Computed values

Cu12AlZnBi2 (#187)
functional: SevenNet-l3i5 (machine-learned potential)
formation energy: 0.09 eV/atom

pyrite-type AuSb2, (001) surface plane, 10.2 Å film
functional: PBEsol
density of states within about 0.2 eV of the Fermi level: 0.387 states/eV per atom

Ta2O2F3 (#15), antimony incorporated on the tantalum sublattice (SbTa), 1 in 8
functional: PBE
remark: doubtful
density of states within about 0.4 eV of the Fermi level: 0.253 states/eV per atom

Sn2PtS3Se3 (#8)
functional: optB88-vdW
hole mass (harmonic mean over directions): 0.378 m_e

In2GaPAs2 (P3m1), Mg substituting for In (next to 3 As and 1 P), 1 in 8
functional: PBE
calculated gap between filled and empty levels: 0.000 eV

rock-salt InN (Fm-3m), (001) surface, 18.6 Å film
functional: PBE
density of states within about 0.2 eV of the Fermi level: 0.040 states/eV per atom

ordered Hf0.5Zr0.25Ti0.25NBr (#42)
functional: PBE+D3(BJ)
density: 5.915 g/cm³
mean distance to the nearest neighbour: 2.271 Å
lattice constant a: 7.037 Å
lattice constant b: 8.119 Å
lattice constant c: 17.13 Å
mean distance from Zr to its 4 nearest neighbours: 2.160 Å

V6AlSb (#200), neutral vanadium-on-antimony antisite, 32-atom cell
functional: PBE
density of states within about 0.4 eV of the Fermi level: 1.269 states/eV per atom

delta′-NbN (P63/mmc)
functional: PBE
lattice constant a: 2.976 Å
lattice constant c: 5.553 Å
density: 8.335 g/cm³
mean distance to the nearest neighbour: 2.209 Å
shortest distance between two atoms: 2.209 Å
experiment: a = 2.968, c = 5.549 Å (δ', anti-NiAs type, 298 K); NbN (NaCl type, Fm-3m): density = 8.4 g/cm³

Cd5Hg3SSeTe6 (P1)
functional: MACE-MPA-0+D3(BJ) (machine-learned potential)
shear modulus (Hill average): 12.24 GPa
Young's modulus (Hill average): 33.41 GPa
highest zone-centre vibration of the computed cell: 248.7 cm⁻¹
energy of mixing from Cd8SSeTe6 and Hg8SSeTe6 in the Pmm2 structure: -3.008 meV/atom
Poisson's ratio (Hill average): 0.364
longitudinal speed of sound in a polycrystal: 2.989 km/s

RhTaO4 (I41md), (110) surface, 7.1 Å film
functional: LDA
ionization energy: 6.75 eV

InGaZnO4 (#160), nitrogen incorporated on the oxygen sublattice (NO) (next to 3 In and 1 Zn), 1 in 16
functional: PBE
net spin moment of the cell: 1 μB
largest spin moment on one atom: 0.427 μB

NbSi6C7 (R3m), P substituting for Si (site 5 of 6), 16.7% P
functional: GFN1-xTB (tight binding)
density of states within about 0.4 eV of the Fermi level: 0.299 states/eV per atom

SrHg (#221), indium incorporated on the mercury sublattice (InHg), 1 in 16
functional: PBEsol
remark: doubtful: it includes the strain energy of another functional's geometry
substitution energy: 0.23 eV

CrTiN2 (#166)
functional: WC
density of states within about 0.4 eV of the Fermi level: 0.357 states/eV per atom
spin polarisation near the Fermi level: -22.40 %
largest spin moment on one atom: 2.349 μB

HfCoNiSi2 (I-4m2), (100) surface, 5.5 Å film
functional: PBEsol
surface energy: 2.64 J/m2